Computed values

LAK on r²SCAN geometries gives an In atom (bonded to 5 O at 2.11 to 2.28 Å) in non-crystalline InGaZnO₄ (pristine structure from quench run 8) (remark: such values missed their lab check, which had only other elements; a learned potential made the glass) a quadrupole coupling constant C_Q of ¹¹⁵In of 230 MHz.